Sc5SbSe5 [Cm] (spin-orbit: if heavy) was studied in the Boltzmann equation for a metal (r2SCAN, scaled by Ziman's formula, with PBEsol's spin-orbit correction), where its phonon-limited resistivity at 77 K by Ziman's formula in r2SCAN, with any correction for spin-orbit coupling equals 4.62 μΩ cm.

NiAuSn2 [P-3m1] was studied in the Boltzmann equation for a metal (r2SCAN, scaled by Ziman's formula, with PBEsol's spin-orbit correction), where its phonon-limited resistivity at 77 K by Ziman's formula in r2SCAN, with any correction for spin-orbit coupling equals 2.28 μΩ cm.

Within the Boltzmann equation for a metal (r2SCAN, scaled by Ziman's formula, with PBEsol's spin-orbit correction), Pd5CdSb [P4/mmm] is found to have a phonon-limited resistivity at 77 K by Ziman's formula in r2SCAN, with any correction for spin-orbit coupling of 1.48 μΩ cm.

TaMoTe4 [Pmn21] was studied in the Boltzmann equation for a metal (r2SCAN, scaled by Ziman's formula, with PBEsol's spin-orbit correction), where its phonon-limited resistivity at 77 K by Ziman's formula in r2SCAN, with any correction for spin-orbit coupling equals 18.60 μΩ cm.

Within the Boltzmann equation for a metal (r2SCAN, scaled by Ziman's formula, with PBEsol's spin-orbit correction), Ta2Zr3C5 [R-3m] is found to have a phonon-limited resistivity at 77 K by Ziman's formula in r2SCAN, with any correction for spin-orbit coupling of 2.51 μΩ cm.

KPtAg [Imma] was studied in the Boltzmann equation for a metal (r2SCAN, scaled by Ziman's formula, with PBEsol's spin-orbit correction), where its phonon-limited resistivity at 77 K by Ziman's formula in r2SCAN, with any correction for spin-orbit coupling equals 9.74 μΩ cm.

Within the Boltzmann equation for a metal (r2SCAN, scaled by Ziman's formula, with PBEsol's spin-orbit correction), Sn2RhCa [Cmcm] is found to have a phonon-limited resistivity at 77 K by Ziman's formula in r2SCAN, with any correction for spin-orbit coupling of 3.79 μΩ cm.

Within the Boltzmann equation for a metal (r2SCAN, scaled by Ziman's formula, with PBEsol's spin-orbit correction), Sn2La [Cmmm] is found to have a phonon-limited resistivity at 77 K by Ziman's formula in r2SCAN, with any correction for spin-orbit coupling of 9.46 μΩ cm.

Within the Boltzmann equation for a metal (r2SCAN, scaled by Ziman's formula, with PBEsol's spin-orbit correction), Nb2Ta6Ti [P-3m1] is found to have a phonon-limited resistivity at 77 K by Ziman's formula in r2SCAN, with any correction for spin-orbit coupling of 11.44 μΩ cm.

TaV4Tc3 [Im-3m] (spin-orbit: if heavy) was studied in the Boltzmann equation for a metal (r2SCAN, scaled by Ziman's formula, with PBEsol's spin-orbit correction), where its phonon-limited resistivity at 77 K by Ziman's formula in r2SCAN, with any correction for spin-orbit coupling equals 0.73 μΩ cm.

Sc2TaC2 [P-3m1] (spin-orbit: if heavy) was studied in the Boltzmann equation for a metal (r2SCAN, scaled by Ziman's formula, with PBEsol's spin-orbit correction), where its phonon-limited resistivity at 77 K by Ziman's formula in r2SCAN, with any correction for spin-orbit coupling equals 1.65 μΩ cm.

Within the Boltzmann equation for a metal (r2SCAN, scaled by Ziman's formula, with PBEsol's spin-orbit correction), Bi2Ca [Cmcm] is found to have a phonon-limited resistivity at 77 K by Ziman's formula in r2SCAN, with any correction for spin-orbit coupling of 21.17 μΩ cm.